Simulation summary

Task: estimate the r2SCAN+rVV10 result for HCl adsorbed on bare amorphous HfO2 (coverage 0.84 per nm², intact) (remark: one small patch, and a learned potential made the glass; at best metastable, as a reacted form is lower in r2SCAN+rVV10).
Answer: adsorption-induced deformation energy of the surface 0.07 eV, energy cost of distorting the adsorbate from its free geometry to its adsorbed geometry 0.00 eV, adsorbate-slab interaction energy, excluding deformation energies -0.66 eV, nonlocal dispersion contribution to the adsorption energy -0.16 eV, change in zero-point vibrational energy on adsorption 0.05 eV and highest harmonic ν̃ of the adsorbate 2831 cm-1

Task: estimate the r2SCAN+rVV10 result for MeOH adsorbed on Si(110), with one H on each top Si atom (coverage 0.80 per nm², intact).
Answer: adsorption-induced deformation energy of the surface 0.01 eV, energy cost of distorting the adsorbate from its free geometry to its adsorbed geometry 0.00 eV, adsorbate-slab interaction energy, excluding deformation energies -0.24 eV, nonlocal dispersion contribution to the adsorption energy -0.11 eV, change in zero-point vibrational energy on adsorption 0.02 eV and highest harmonic ν̃ of the adsorbate 3792 cm-1

Q: What does r2SCAN+rVV10 give for TiI₄ on fluorinated α-Al₂O₃(0001) with 15.3 bridging F/nm² (undissociated, 0.73 molecules/nm²)?
A: The adsorption-induced deformation energy of the surface is 0.00 eV, the energy cost of distorting the adsorbate from its free geometry to its adsorbed geometry is 0.00 eV, the adsorbate-slab interaction energy, excluding deformation energies is -0.45 eV, the nonlocal dispersion contribution to the adsorption energy is -0.38 eV, the change in zero-point vibrational energy on adsorption is 0.01 eV and the highest harmonic ν̃ of the adsorbate is 330 cm-1.

Q: What does r2SCAN+rVV10 give for (2,4-dimethylpentadienyl)(ethylcyclopentadienyl)ruthenium adsorbed on dried amorphous SiO2, with strained, exposed Si and 1.4 free OH per nm² (undissociated, 0.69 molecules/nm²) (remark: one small patch, and a learned potential made the glass; the surface is metastable, as it has a lower form)?
A: The adsorption-induced deformation energy of the surface is 1.52 eV, the energy cost of distorting the adsorbate from its free geometry to its adsorbed geometry is 1.26 eV, the adsorbate-slab interaction energy, excluding deformation energies is -3.87 eV and the nonlocal dispersion contribution to the adsorption energy is -0.55 eV.